DFT results

With revPBE+D3, we obtain for CdInAlO4 [R3m] (+1.6% biaxial strain in the (11-20) plane, other dimensions held) (remark: doubtful) a directional harmonic mean hole mass ⟨1/m<sub>h</sub>*⟩⁻¹ of 2.889 m₀.

Calculations on Sc<sub>6</sub>InN<sub>7</sub> [R-3m] (+2.25% uniaxial deformation along [11-20], cell otherwise fixed) with DFT (PBE) (remark: doubtful: the gap is so narrow that the bands may be inverted) yield a directional harmonic mean hole mass ⟨1/m<sub>h</sub>*⟩⁻¹ of 0.403 m₀.

Calculations on PbMgS<sub>2</sub> [R3m] (at 6 gigapascals) with DFT-LDA (remark: doubtful) yield a directional harmonic mean hole mass ⟨1/m<sub>h</sub>*⟩⁻¹ of 0.641 m₀.

Calculations on CdZn<sub>2</sub>Ga<sub>2</sub>O<sub>6</sub> [R3m] with DFT (PBE) yield a directional harmonic mean hole mass ⟨1/m<sub>h</sub>*⟩⁻¹ of 0.659 m₀.

With AM05, we obtain for Mg<sub>3</sub>ZnGe<sub>2</sub>O<sub>8</sub> [R-3m] (remark: doubtful) a directional harmonic mean hole mass ⟨1/m<sub>h</sub>*⟩⁻¹ of 1.350 m₀.

With DFT (PBEsol), we obtain for K<sub>2</sub>TlScBr<sub>6</sub> [Fm-3m] (at 4 gigapascals) a directional harmonic mean hole mass ⟨1/m<sub>h</sub>*⟩⁻¹ of 0.442 m₀.

With DFT (PBE), we obtain for Pb<sub>3</sub>ZrHf<sub>2</sub>O<sub>9</sub> [P-3m1] (remark: doubtful) a directional harmonic mean hole mass ⟨1/m<sub>h</sub>*⟩⁻¹ of 1.642 m₀.

With DFT (PBE), we obtain for Sr3Ti2HfO9 [P4/mmm] (+2.25% biaxial strain in the (001) plane, other dimensions held) (remark: doubtful) a directional harmonic mean hole mass ⟨1/m<sub>h</sub>*⟩⁻¹ of 1.356 m₀ and an E<sub>strain</sub> of 14.83 meV per atom.

With DFT (PBE), we obtain for Cd3ZnF8 [Cmmm] (remark: doubtful) a directional harmonic mean hole mass ⟨1/m<sub>h</sub>*⟩⁻¹ of 1.681 m₀.

Calculations on GeSi2O6 [C222] (+2% uniaxial strain along [001]) with DFT (PBEsol) (remark: doubtful) yield a directional harmonic mean hole mass ⟨1/m<sub>h</sub>*⟩⁻¹ of 2.634 m₀.

With DFT (PBE), we obtain for MgGeN<sub>2</sub> [R-3m] a directional harmonic mean hole mass ⟨1/m<sub>h</sub>*⟩⁻¹ of 0.701 m₀.

With rSCAN, we obtain for Zn<sub>2</sub>In<sub>2</sub>O<sub>5</sub> [P6<sub>3</sub>/mmc] a directional harmonic mean hole mass ⟨1/m<sub>h</sub>*⟩⁻¹ of 2.399 m₀.

With DFT (PBEsol), we obtain for HgZnPI [Pmm2] (+2% biaxial (001) strain at constant perpendicular cell length) a directional harmonic mean hole mass ⟨1/m<sub>h</sub>*⟩⁻¹ of 0.392 m₀, an E<sub>strain</sub> of 6.880 meV per atom and a mean biaxial stress (tension positive) of 1.948 GPa.

With DFT (PBEsol), we obtain for BaHg<sub>2</sub>Si<sub>2</sub>Se<sub>7</sub> [Pc] ((001)-plane biaxial strain: +2%) a directional harmonic mean hole mass ⟨1/m<sub>h</sub>*⟩⁻¹ of 0.988 m₀, an E<sub>strain</sub> of 1.782 meV per atom and a mean biaxial stress (tension positive) of 0.549 GPa.

With DFT-LDA, we obtain for Ge2SiN4 [P21/m] (+2% biaxial strain in the (001) plane) a directional harmonic mean hole mass ⟨1/m<sub>h</sub>*⟩⁻¹ of 1.232 m₀ and a mean biaxial stress (tension positive) of 7.544 GPa.

With WC, we obtain for Li<sub>4</sub>SiCO<sub>6</sub> [C2] (remark: doubtful: it relaxed to a cell whose proportions differ from the given one's by over 8%) a directional harmonic mean hole mass ⟨1/m<sub>h</sub>*⟩⁻¹ of 4.870 m₀.

With DFT (PBE), we obtain for ferroelectric LiTaO<sub>3</sub> (remark: doubtful) a directional harmonic mean hole mass ⟨1/m<sub>h</sub>*⟩⁻¹ of 1.949 m₀.

Calculations on cotunnite (PbCl<sub>2</sub>) ((010)-plane biaxial strain: +1.2%) with rSCAN yield a directional harmonic mean hole mass ⟨1/m<sub>h</sub>*⟩⁻¹ of 3.477 m₀.

Calculations on ordered Ge<sub>0.7</sub>Si<sub>0.3</sub> [R3m] (at 1 gigapascals) with DFT (PBE) yield a directional harmonic mean hole mass ⟨1/m<sub>h</sub>*⟩⁻¹ of 0.081 m₀.

With DFT (PBEsol), we obtain for a two-dimensional crystal of BiSbSe<sub>3</sub> a directional harmonic mean hole mass ⟨1/m<sub>h</sub>*⟩⁻¹ of 0.493 m₀.

With DFT (PBEsol), we obtain for alpha-Cr<sub>2</sub>O<sub>3</sub> (+0.75% uniaxial strain parallel to [11-20]) (remark: doubtful) a directional harmonic mean hole mass ⟨1/m<sub>h</sub>*⟩⁻¹ of 2.497 m₀.

With DFT (PBE), we obtain for BaSrSb<sub>4</sub>O<sub>12</sub> [P2/m] (-2.25% biaxial (001) strain at constant perpendicular cell length) (remark: doubtful) a directional harmonic mean hole mass ⟨1/m<sub>h</sub>*⟩⁻¹ of 2.463 m₀.

With DFT (PBEsol), we obtain for Ag3VO4 [C2/c] (+3% biaxial strain in the (001) plane) a directional harmonic mean hole mass ⟨1/m<sub>h</sub>*⟩⁻¹ of 1.135 m₀, an E<sub>strain</sub> of 3.471 meV per atom and a mean biaxial stress (tension positive) of 1.500 GPa.

With DFT-LDA, we obtain for LaLuSc2O6 [P-3m1] a directional harmonic mean hole mass ⟨1/m<sub>h</sub>*⟩⁻¹ of 2.117 m₀.